Calculated properties

Task: estimate the r2SCAN+rVV10 result for tetragonal iridium oxide (101)/tetragonal MnIr(101).
Answer: work of separation 3.59 J m⁻², shortest interatomic distance across the interface 1.83 Å and work function of IrO2 minus that of MnIr 0.37 eV

Q: What does r2SCAN+rVV10 give for hexagonal thulium(0001)/cubic NbRh3(111)?
A: The work of separation is 4.27 J m⁻², the shortest interatomic distance across the interface is 2.58 Å and the work function of Tm minus that of NbRh3 is -1.67 eV.

Task: estimate the r2SCAN with HSE06 band edges result for Ru2Si on InGaAs2(110) (remark: this method failed a lab check: a barrier's change between two contacts on one III–V crystal; this method failed a lab check: a barrier's change between two nitrides or other such compounds on Si or Ge).
Answer: Schottky barrier to the conduction band -0.28 eV and Schottky barrier to the valence band 0.80 eV

Task: estimate the r2SCAN with HSE06 band edges result for a NiGa/AlGaN2(0001) Schottky contact (remark: this method failed its lab check).
Answer: Schottky barrier to the conduction band 2.16 eV and Schottky barrier to the valence band 2.03 eV

Task: estimate the r2SCAN result for a Lu0.7Mg0.3O1.35/4H-SiC gate stack (remark: a learned potential made the glass).
Answer: ρ (insulator) 8.052 g/cc and high-frequency dielectric constant of the insulator 3.556

Task: estimate the r2SCAN+rVV10 result for hexagonal zirconium diboride (10-11)/cubic YMg(110).
Answer: work of separation 2.73 J m⁻², shortest interatomic distance across the interface 2.38 Å and work function of ZrB2 minus that of YMg 0.39 eV

Q: What does r2SCAN give for a niobium monoboride/3C-SiC(110) Schottky contact?
A: The interface energy per unit area is 2.79 J m⁻².

Task: estimate the r2SCAN+rVV10 with HSE06 band edges result for a vertical W0.5Mo0.5Se2/tungsten ditelluride heterostructure of monolayers.
Answer: conduction-band edge of W0.5Mo0.5Se2 above that of WTe2 -0.079 eV

Task: estimate the a dielectric-dependent hybrid + spin-orbit coupling result for PbTiO3/KNbO3 on NdScO3(001) (remark: this method failed a lab check: barrier for electrons).
Answer: conduction-band edge of KNbO3 above that of PbTiO3 -0.456 eV

Task: estimate the dielectric-dependent PBE0 result for a Ge0.8B0.2O1.9/gallium nitride gate stack (remark: a learned potential made the glass).
Answer: theoretical Eg of the dielectric 7.329 eV

Task: estimate the r2SCAN+rVV10 result for cubic nickel disilicide (110)/tetragonal CuBSe2(101).
Answer: shortest interatomic distance across the interface 2.25 Å and interface dipole -0.01 eV

Task: estimate the r2SCAN result for a Si0.4Ge0.6O2/silicon gate stack (remark: a learned potential made the glass; this method failed its lab check).
Answer: ρ (insulator) 3.045 g/cc and high-frequency dielectric constant of the insulator 2.345